Computed values

Y3InO (P6_3/mmc) by DFT-r2SCAN → real part of the dielectric function at 633 nm 0.95, absorptive part ε2 of the complex permittivity for 633 nm light 12
Ra2LuIrO6 (Fm-3m) by DFT-r2SCAN → real part of the dielectric function at 633 nm 6.3, absorptive part ε2 of the complex permittivity for 633 nm light 1.5